Computed values

Calculations on cesium nitride (CsN3) [R-3m, #166] with GGA-PBEsol yield a C33 of 28.99 GPa and a C44 of 1.44 GPa.
Calculations on intermetallic Sc2RuCd2 [I4/mmm, #139] with GGA-PBEsol yield a C33 of 88.37 GPa, a C44 of 56.50 GPa, a ν_H of 0.305, a speed of sound (longitudinal, polycrystalline) of 4.419 km/s, a transverse acoustic velocity v_T in polycrystalline form of 2.342 km/s and a Debye temperature derived from elastic moduli of 292.0 K.
Calculations on magnesium yttrium gallium germanide (MgYGaGe2) [P3m1, #156] with HSE yield a C33 of 119.8 GPa, a C44 of 48.02 GPa, a ν_H of 0.225, a speed of sound (longitudinal, polycrystalline) of 5.075 km/s, a transverse acoustic velocity v_T in polycrystalline form of 3.023 km/s and a Debye temperature derived from elastic moduli of 356.8 K.
Calculations on molybdenum tantalum tin selenide (MoTaSnSe6) [P3m1, #156] with rVV10 yield a C33 of 47.40 GPa, a C44 of 12.60 GPa and a ν_H of 0.261.
Calculations on intermetallic LaAg2Al3 [P6/mmm, #191] with GGA-PBEsol yield a C33 of 176.5 GPa, a C44 of 58.16 GPa, a polarization-averaged intraband plasma energy of 4.388 eV, an ab-plane unscreened plasma frequency of 4.533 eV, a c-axis Drude plasma frequency of 4.080 eV and a direction-averaged resistivity scaling figure of merit (ρ_0λ) of 17.92 10⁻¹⁶ Ω m².
Calculations on CaInGeH [P3m1, #156] with GGA-PBEsol yield a C33 of 56.69 GPa, a C44 of 30.26 GPa, a ν_H of 0.226, a speed of sound (longitudinal, polycrystalline) of 4.308 km/s, a transverse acoustic velocity v_T in polycrystalline form of 2.562 km/s and a Debye temperature derived from elastic moduli of 313.6 K.
With GGA-PBEsol, we obtain for intermetallic Sc2ZrAg3 [P4/mmm, #123] a C33 of 122.3 GPa, a C44 of 46.22 GPa, a polarization-averaged intraband plasma energy of 4.373 eV, an ab-plane unscreened plasma frequency of 4.596 eV, a c-axis Drude plasma frequency of 3.890 eV and a direction-averaged resistivity scaling figure of merit (ρ_0λ) of 10.19 10⁻¹⁶ Ω m².
Calculations on intermetallic TaNb5Co2 [I4/mmm, #139] with r²SCAN yield a C33 of 285.5 GPa, a C44 of 39.34 GPa, a ν_H of 0.401, a speed of sound (longitudinal, polycrystalline) of 5.075 km/s, a transverse acoustic velocity v_T in polycrystalline form of 2.065 km/s and a Debye temperature derived from elastic moduli of 275.9 K.
With HSE12, we obtain for intermetallic Pt2AuAl [P4/mmm, #123] a C33 of 302.3 GPa, a C44 of 110.3 GPa, a ν_H of 0.322, a speed of sound (longitudinal, polycrystalline) of 4.438 km/s, a transverse acoustic velocity v_T in polycrystalline form of 2.276 km/s and a Debye temperature derived from elastic moduli of 306.4 K.
Calculations on zirconium titanium nickel germanide (ZrTiNi2Ge4) [P4mm, #99] with HISS yield a C33 of 210.7 GPa, a C44 of 92.90 GPa, a ν_H of 0.262, a speed of sound (longitudinal, polycrystalline) of 5.680 km/s, a transverse acoustic velocity v_T in polycrystalline form of 3.225 km/s and a Debye temperature derived from elastic moduli of 432.5 K.
Calculations on ruthenium palladium silicide (Ru2PdSi2) [P4/mbm, #127] with GGA-PBEsol yield a C33 of 399.2 GPa, a C44 of 108.4 GPa, a ν_H of 0.355, a speed of sound (longitudinal, polycrystalline) of 6.160 km/s, a transverse acoustic velocity v_T in polycrystalline form of 2.923 km/s and a Debye temperature derived from elastic moduli of 414.7 K.
With GGA-PBEsol, we obtain for SrCu2Al3 [P6/mmm] a C33 of 181.3 GPa, a C44 of 67.24 GPa, a ν_H of 0.212, a speed of sound (longitudinal, polycrystalline) of 5.905 km/s, a transverse acoustic velocity v_T in polycrystalline form of 3.568 km/s and a Debye temperature derived from elastic moduli of 451.3 K.
With HSE, we obtain for GaAl3AsBi3 [P3m1, #156] a C33 of 108.4 GPa, a C44 of 23.04 GPa, a ν_H of 0.263, a speed of sound (longitudinal, polycrystalline) of 3.790 km/s, a transverse acoustic velocity v_T in polycrystalline form of 2.149 km/s and a Debye temperature derived from elastic moduli of 229.7 K.
With PBE0, we obtain for Cd2Mg4S5Se [R3m] a C33 of 91.91 GPa, a C44 of 17.23 GPa, a ν_H of 0.349, a speed of sound (longitudinal, polycrystalline) of 5.098 km/s, a transverse acoustic velocity v_T in polycrystalline form of 2.458 km/s and a Debye temperature derived from elastic moduli of 284.6 K.
Calculations on strontium magnesium gold silicide (SrMgAu2Si2) [P-3m1, #164] with HSE yield a C33 of 92.50 GPa, a C44 of 33.09 GPa, a ν_H of 0.268, a speed of sound (longitudinal, polycrystalline) of 4.212 km/s, a transverse acoustic velocity v_T in polycrystalline form of 2.371 km/s and a Debye temperature derived from elastic moduli of 287.9 K.
Calculations on cobalt copper silicide (Co2CuSi2) [P4/mbm, #127] with GGA-PBEsol yield a C33 of 420.7 GPa, a C44 of 98.46 GPa, a ν_H of 0.310, a speed of sound (longitudinal, polycrystalline) of 6.912 km/s, a transverse acoustic velocity v_T in polycrystalline form of 3.627 km/s and a Debye temperature derived from elastic moduli of 543.1 K.
Calculations on Sr4Zn [I4/mmm] with HSE yield a C33 of 26.86 GPa, a C44 of 9.45 GPa, a ν_H of 0.223, a speed of sound (longitudinal, polycrystalline) of 3.049 km/s, a transverse acoustic velocity v_T in polycrystalline form of 1.821 km/s and a Debye temperature derived from elastic moduli of 167.6 K.
Calculations on strontium niobium nickel arsenide (SrNbNiAs2) [I-4m2, #119] with GGA-PBEsol yield a C33 of 90.71 GPa, a C44 of 23.99 GPa, a ν_H of 0.343, a speed of sound (longitudinal, polycrystalline) of 4.184 km/s, a transverse acoustic velocity v_T in polycrystalline form of 2.045 km/s and a Debye temperature derived from elastic moduli of 251.5 K.
With GGA-PBEsol, we obtain for intermetallic MoRh6Sn [P4/mmm, #123] a C33 of 426.2 GPa, a C44 of 182.6 GPa, a ν_H of 0.273, a speed of sound (longitudinal, polycrystalline) of 6.121 km/s, a transverse acoustic velocity v_T in polycrystalline form of 3.423 km/s and a Debye temperature derived from elastic moduli of 467.2 K.
With GGA-PBEsol, we obtain for WNbCSn [P-6m2, #187] a C33 of 297.4 GPa, a C44 of 61.37 GPa, a ν_H of 0.346, a speed of sound (longitudinal, polycrystalline) of 4.994 km/s, a transverse acoustic velocity v_T in polycrystalline form of 2.424 km/s and a Debye temperature derived from elastic moduli of 328.5 K.
With HSE, we obtain for Y3PdHg2 [P-3m1] a C33 of 135.2 GPa, a C44 of 32.75 GPa, a ν_H of 0.307, a speed of sound (longitudinal, polycrystalline) of 3.709 km/s, a transverse acoustic velocity v_T in polycrystalline form of 1.958 km/s and a Debye temperature derived from elastic moduli of 225.2 K.
With GGA-PBEsol, we obtain for intermetallic SrPt2ZnMg [I-4m2, #119] a C33 of 142.9 GPa, a C44 of 33.22 GPa, a polarization-averaged intraband plasma energy of 4.886 eV, an ab-plane unscreened plasma frequency of 4.409 eV, a c-axis Drude plasma frequency of 5.723 eV and a direction-averaged resistivity scaling figure of merit (ρ_0λ) of 15.35 10⁻¹⁶ Ω m².
Calculations on hafnium tungsten nitride (Hf2WN3) [I4/mmm, #139] with GGA-PBEsol yield a C33 of 622.5 GPa, a C44 of 50.13 GPa, a polarization-averaged intraband plasma energy of 7.598 eV, an ab-plane unscreened plasma frequency of 8.889 eV, a c-axis Drude plasma frequency of 3.891 eV and a direction-averaged resistivity scaling figure of merit (ρ_0λ) of 6.690 10⁻¹⁶ Ω m².
Calculations on intermetallic Y4MgAg [P4/mmm, #123] with GGA-PBEsol yield a C33 of 47.30 GPa, a C44 of 37.97 GPa, a polarization-averaged intraband plasma energy of 2.857 eV, an ab-plane unscreened plasma frequency of 3.290 eV, a c-axis Drude plasma frequency of 1.685 eV and a direction-averaged resistivity scaling figure of merit (ρ_0λ) of 13.98 10⁻¹⁶ Ω m².